Formula & Symmetry & Functional & Result \\
\hline
SrSn$_3$Se$_4$ (strontium tin selenide) & #6 & r²SCAN+rVV10 and r²SCAN & effective e$_{33}$ along the optimum direction 1.09 C m⁻²; maximum longitudinal piezoelectric coefficient d$_{33}$* 40.7 pC/N; maximum shear piezoelectric response d$_{shear}$ 50.3 pC/N; magnitude of the hydrostatic piezoelectric strain constant 23.0 pC/N; piezoelectric voltage constant g$_{33}$ maximized over crystal orientation 94.0 mV m/N; highest electromechanical coupling k² in the thickness-shear mode 8.1 % \\
Mg4MnTe4S & I-4 & r²SCAN+rVV10 and HSE06 & effective e$_{33}$ along the optimum direction 0.18 C m⁻²; maximum longitudinal piezoelectric coefficient d$_{33}$* 4.5 pC/N; maximum shear piezoelectric response d$_{shear}$ 7.9 pC/N; magnitude of the hydrostatic piezoelectric strain constant 0.0 pC/N; piezoelectric voltage constant g$_{33}$ maximized over crystal orientation 68.3 mV m/N; highest electromechanical coupling constant K² (thickness mode) 0.7 % \\